## initially bare tetragonal SrTiO3(001), TiO2-ended, after replacing 5.0 O per nm² by 2 F each, reaction O(surface) + F2(g) → 2 F(surface) + 1/2 O2(g), 1.21 nm² cell
RPBE//r2SCAN+rVV10 results
remark: not checked against measurements; a rebuilt layer, which a real surface needn't reach; the slab may be too thin
mean differential reaction energy over the range from zero to this coverage: -5.05 eV